Computed values

formula; space group; case; method; remark; result
KLaRu₂O₆; Amm2; (001) plane strained biaxially by +3.6%, remaining dimensions unchanged; MACE-MPA-0 (machine-learned potential); -; lowest zone-center optical phonon frequency (negative if imaginary) 75.43 1/cm
Ta₃VO₁₀; Pm; -; PET-OMat-S (machine-learned potential); -; lowest zone-center optical phonon frequency (negative if imaginary) -63.12 1/cm
Sn₂GeSiO₈; C2; -; GGA-PBEsol; -; lowest zone-center optical phonon frequency (negative if imaginary) 63.54 1/cm
Mn₂Fe₅Pt; Amm2; -; PET-OMat-S (machine-learned potential); -; lowest zone-center optical phonon frequency (negative if imaginary) 105.2 1/cm
zinc-blende ZnO; -; -0.5% (111) biaxial strain; PET-OMat-S (machine-learned potential); -; lowest zone-center optical phonon frequency (negative if imaginary) 365.8 1/cm
Al₂AsSb; P3m1; +2% (0001) biaxial strain; PET-OMAD-S (machine-learned potential); -; lowest zone-center optical phonon frequency (negative if imaginary) 60.11 1/cm
RuCoNiGe₆; Imm2; -; PET-OMat-S (machine-learned potential); -; lowest zone-center optical phonon frequency (negative if imaginary) 82.47 1/cm
Ag₃IBr₂; P3̄m1; -; GFN1-xTB (tight binding); -; lowest zone-center optical phonon frequency (negative if imaginary) 38.31 1/cm
ZnMnO3; I4/mcm; -; PET-OMat-S (machine-learned potential); -; lowest zone-center optical phonon frequency (negative if imaginary) -288.6 1/cm
WTe2; -; sheet; PET-OMat-S (machine-learned potential); -; lowest zone-center optical phonon frequency (negative if imaginary) 119.6 1/cm
Si₂As₂O; Cmc2₁; -; GGA-PBE; -; "lowest zone-center optical phonon frequency (negative if imaginary) 72.87 1/cm; average ε_∞ 8.576; n_avg (long-wavelength limit, mean over directions) 2.929"
HfTiO₄; I4̄m2; +1.6% (001) biaxial strain; MACE-MPA-0 (machine-learned potential); -; lowest zone-center optical phonon frequency (negative if imaginary) -194.3 1/cm
rock-salt NaF; -; -1% strain applied along the [110] axis; MACE-MPA-0 (machine-learned potential); -; lowest zone-center optical phonon frequency (negative if imaginary) 199.5 1/cm
Cs₄Sn₃S₃; Fmm2; -; PET-OMat-S (machine-learned potential); -; lowest zone-center optical phonon frequency (negative if imaginary) -26.33 1/cm
tetradymite-type Sb₂SeTe₂; R3̄m; -2% (0001) biaxial strain; SevenNet-l3i5+D3(BJ) (machine-learned potential); -; lowest zone-center optical phonon frequency (negative if imaginary) 42.02 1/cm
Mn₃B; Cmcm; -; GGA-PBE; doubtful; lowest zone-center optical phonon frequency (negative if imaginary) 168.1 1/cm